DFT results

formula, theory, result
O-decorated (11-21) grain boundary of Ru (interstitial site no. 2), DFT-r2SCAN, segregation energy normalized by the number of defects -0.9 eV; GB energy 0.33 J/m²; excess free volume 0.445 Å
atomic oxygen on the Rh(111) surface following a 30 L O2 exposure at 200 K, kinetic Monte Carlo on the mean of r²SCAN and BEEF-vdW, O* coverage 0.41 ML
"P-on-Ge defect in atomic layer 2 (site 1, next to 2 Ge and 2 Si atoms) of the Si0.5Ge0.5/amorphous Ti0.50(Si,Ge)0.50 junction, sample 2", a tunnelling model on HSE06 + SOC, log₁₀[ρc/(Ω cm²)] -9.12
O* on the Pd(111)-supported Tc monolayer with -3% applied strain, "r²SCAN (VASP, four layers)", oxygen adsorption energy (θ = 1/4 ML) -3.71 eV; O–surface stretching frequency at 1/4 ML 509 cm⁻¹
"gallium impurity occupying germanium site 5 in plane 3, surrounded by 2 Ge and 2 Si, at an amorphous Ti0.50(Si,Ge)0.50 contact on Si0.5Ge0.5 (wide sample 7)", "r²SCAN (VASP, relaxed)", E_seg (bulk → site) -0.2 eV; change in electron Schottky barrier height 0.199 eV; dopant-induced volume change -1.27 Å^3
selenium incorporated in the film on the germanium site surrounded by 2 nickel and 3 germanium atoms (site 2) in sample 3 of germanium contacted with amorphous Ni0.50Ge0.50, DFT-r2SCAN, dopant-induced volume change -0.0888 Å^3; residual energy after dopant removal 0.00046 eV; magnitude of the volume change remaining once the dopant is removed 0.20 Å^3
"Si migration along O-Si⁴⁺-O at the Si(110)/SiO2 interface under -0.1% strain (model A, around site 8, Si-O-Si angles 129° and 153°)", "r²SCAN (VASP, relaxed, arrangements: 3)", formation energy with the atom's chemical potential taken in crystalline Si 3.75 eV
oxygen on Rh_ML/Ir(111) exposed to 100 L O2 at 300 K, kinetic Monte Carlo on r²SCAN (VASP), O* coverage 0.49 ML
"C-doped Ru (10-11) grain boundary (dopant at interstitial position 3, cell enlarged 2-fold)", "r²SCAN (our DFT code, on a learned potential's structure, cutoff ev: 500, grain ang: 22, mesh ang: 48, relaxed ang: 10)", segregation energy normalized by the number of defects -0.29 eV; GB energy 0.43 J/m²
a Σ7(123) grain boundary in Mo, "LDA (CP2K, unrelaxed, basis: double-ζ polarised, mesh ang: 28, reach ang: 12, transmission mesh ang: 130)", area-specific resistance 0.732 fΩ m²
O* on strained Zr(0001) (ε = -3%), the mean of r²SCAN and BEEF-vdW, oxygen adsorption energy (θ = 1/4 ML) -5.85 eV; ΔWF at 1/4 ML coverage -0.13 eV; energy change ΔE for reversing the order of the top two layers beneath an oxygen adlayer 0.00 eV/atom
"boron impurity occupying silicon site 3 in plane 4, surrounded by 4 Si, at an amorphous Ti0.50Si0.50 contact on silicon (sample 6)", a tunnelling model on HSE06 + SOC, log₁₀[ρc/(Ω cm²)] -9.21
atomic oxygen on the Ti(0001) surface following a 123 L O2 exposure at 400 K, r²SCAN (VASP), differential O adsorption energy at the final coverage -4.74 eV; average O adsorption energy -5.90 eV
O2 on 1 ML Pd/Au(111) at an oxygen coverage of 1/4 ML, "BEEF-vdW (Quantum ESPRESSO, free layers: 2, k points: 12, layers: 4)", activation barrier for dissociation of O2 0.69 eV; dissociative adsorption energy of O2 -1.34 eV; Φ before O2 adsorption 5.88 eV
"germanium moving along the O-Sn-O linkage formed by tin substitution for Si⁴⁺ in model D of the interface between Si(110) and SiO2, strained by +2.0% (around site 16, Si-O-Si angles of 129° and 152°)", "r²SCAN (VASP, relaxed, arrangements: 6, cutoff ev: 600, force limit: 0.015, mesh: 3)", formation energy with the atom's chemical potential taken in crystalline Si 1.15 eV
"interstitial Se in the amorphous film of an a-Ti0.50(Si,Ge)0.50/Si0.5Ge0.5 contact (site 1, 1 Ti, 4 Ge and 4 Si neighbors, sample 3)", "r²SCAN (our DFT code, on VASP's structure)", E_seg (bulk → site) -1.59 eV; change in electron Schottky barrier height 0.047 eV